{"compound": "CaNi2Sb2O4Se2", "space_group": "I4/mmm", "system": "+2.4% uniaxial strain along [110], other dimensions held", "method": "r2SCAN+rVV10", "density of states within about 0.4 eV of the Fermi level [states/eV per atom]": 0.443, "energy relative to the unstrained cell [meV/atom]": 5.049, "uniaxial stress, positive in tension [GPa]": 4.190}
{"compound": "Al3WMo2O12", "space_group": "C2/m, no. 12", "method": "DFT (LDA)", "density of states within about 0.4 eV of the Fermi level [states/eV per atom]": 0.162}
{"compound": "Fe2CoPd9", "space_group": "P4/mmm", "system": "+2.25% shear strain between [001] and [100]", "method": "DFT-r2SCAN", "density of states within about 0.4 eV of the Fermi level [states/eV per atom]": 0.772, "spin polarisation near the Fermi level [%]": -49.99, "largest spin moment on one atom [μB]": 3.480}
{"compound": "VWTa2S8", "space_group": "Imm2, no. 44", "system": "at p = 0.5 GPa", "method": "DFT (LDA)", "density of states within about 0.4 eV of the Fermi level [states/eV per atom]": 0.562}